* interstitially dissolved N at the Σ3 (111)[1-10] symmetric tilt grain boundary in CsCl-type RuAl, with 1.62 solute atoms per square nanometre: r²SCAN (remark: not checked against measurements; the solute's site lies off the boundary plane) ΔE_seg, most stable site, referenced to the like site in bulk RuAl (negative for binding) 0.24 eV